clean Mo(110), inhibitor layer of phenol (bound by phenol → C6H5O* + ½ H2), supercell area 1.54 nm², surface density 0.7 molecules per nm²; r²SCAN+rVV10; mean O-Mo bond length to the surface 2.26 angstrom; mean C-Mo bond length to the surface 2.41 angstrom; mean Q_Bader of a molecule's largest adsorbed fragment -1.69 e; change in the cell's dipole moment from the uninhibited surface (positive if its positive end points outward) 0.41 e Å